First-principles data

amorphous InGaZnO4 (cooled at 3 K/ps), O atom (bonded to 2 In, 1 Ga and 1 Zn at 1.91 to 2.20 Å), defect-free, quenched sample 1 by r2SCAN meta-GGA (remark: such values missed their lab check; a learned potential made the glass) → electric quadrupole coupling constant C_Q of the O-17 nucleus 3.78 MHz, quadrupolar asymmetry 0.32